Calculated properties

DFT-r2SCAN predicts that tetragonal barium platinum zinc arsenide (Ba2Pt4ZnAs3) (P-4m2) has a volume of 20.9 Å³/atom.